Calculated properties

| compound | system | method | remark | result |
|---|---|---|---|---|
| free-standing HfO2 slab (parent phase: monoclinic P21/c, orientation: (-101), cation layers: 8) | after replacement of 3 O with 3 NH per 35 Å² on each of the two surfaces | HSE06 on r2SCAN+rVV10 geometries | not checked against measurements; sensitive to the arrangement of H | absolute vacuum-level difference between the two surfaces 0.01 eV; ionization potential change ΔI compared with the bare slab (bulk valence band top to vacuum level, both faces averaged) -1.67 eV |
| a free-standing (112) film of 8 cation layers cut from tetragonal (P42/nmc) ZrO2 | indexed on a 3.6 × 3.6 × 5.2 Å cell, with 3 NH3 taken up on each face per 37 Å² cell | LDA on r2SCAN+rVV10 geometries | not checked against measurements; it may have no barrier to the lower form; some molecules are loosely bound and turn easily; sensitive to the arrangement of H; only metastable | absolute vacuum-level difference between the two surfaces 0.00 eV |
| a free-standing (100) film of 8 cation layers cut from tetragonal (P42/nmc) Hf0.5Zr0.5O2 | indexed on a 3.6 × 3.6 × 5.2 Å cell, Hf and Zr in alternate planes, with 3 × (O replaced by NH) on each face per 37 Å² cell | HSE06 on r2SCAN+rVV10 geometries | not checked against measurements; it may have no barrier to the lower form; sensitive to the arrangement of H; only metastable | absolute vacuum-level difference between the two surfaces 0.00 eV |